First-principles data

SevenNet-l3i5+D3(BJ) (machine-learned potential) predicts that a neutral S vacancy (next to 1 Bi and 2 Sb) in a sheet of Bi2Sb2S3Te3 (20-atom cell, from the pure elements) has a defect formation enthalpy ΔH_f of 1.08 eV.
r2SCAN+D3(BJ) gives the point defect V_S⁰ (site 1 of 3) in TiPt2S3Se3 (Cm) (vs. pure elements, 27 atoms/cell) a defect formation enthalpy ΔH_f of 1.89 eV.
HSE06 hybrid DFT predicts that a neutral Ga vacancy (4-fold site) in Ba3Ga5 (P63/mmc) (32-atom cell, Ga-rich) (remark: doubtful: it includes the strain energy of another functional's geometry) has a defect formation enthalpy ΔH_f of 1.66 eV.
DFT (PBEsol) predicts that the point defect Mo_W⁰ (8-fold site) in Ta2W3Mo2 (C2/m) (vs. pure elements, 28 atoms/cell) has a defect formation enthalpy ΔH_f of -0.04 eV.
PET-OMat-S (machine-learned potential) gives the point defect V_Cl⁰ (2-fold site) in KAgCl3 (C2/c) (vs. pure elements, 30 atoms/cell) (remark: doubtful: it relaxed to a cell whose proportions differ from the given one's by over 8%) a defect formation enthalpy ΔH_f of 1.02 eV.
DFT (PBEsol) gives the point defect Ga_P⁰ in Ga3AlPAs3 (P3m1) (vs. pure elements, 32 atoms/cell) (remark: doubtful) a defect formation enthalpy ΔH_f of 1.99 eV.
vdW-DF-C09 gives the point defect V_Ta⁰ in TaWS2Se2 (P3m1) (vs. pure elements, 24 atoms/cell) (remark: doubtful: it includes the strain energy of another functional's geometry) a defect formation enthalpy ΔH_f of 4.21 eV.
DFT (PBEsol) gives a neutral Cu interstitial in MgGa2HfO6 (R3) (40-atom cell, from the pure elements) a defect formation enthalpy ΔH_f of 4.88 eV.